Calculations on the point defect B_C (site 1 of 7) in 21R-silicon carbide (dopant: B, 4.76%) with GGA-PBEsol yield a lattice parameter along the a axis of 3.088 Å, a unit-cell parameter c of 53.21 Å, an average nearest-neighbor distance at the 4-coordinate dopant site of 1.944 Å and a volume change per atom of 1.057 %. Calculations on the point defect Zr_Hf (next to 4 C and 2 N) in CHfNTi [P4mm] (dopant: Zr, 25%) with WC yield a DOS within ~0.4 eV of EF of 0.269 states/eV per atom. With GGA-PBE, we obtain for the (010) surface of LiAuAsCl [Pmmn] (11.9 Å film) a DOS within ~0.2 eV of EF of 0.225 states/eV per atom. Calculations on a (100)-oriented surface of NTiZr [Cmmm] (3.5 Å thick layer) with GGA-PBEsol yield a work function of 3.8 eV.